DFT results

compound; space group; method; remark; mixing energy relative to ZnSiAs2 and MgSiAs2 in the I-42d structure [meV atom⁻¹]
ZnMgSi2As4; I-4; PBEsol+D3(BJ); doubtful: it includes the strain energy of another functional's geometry; 16.46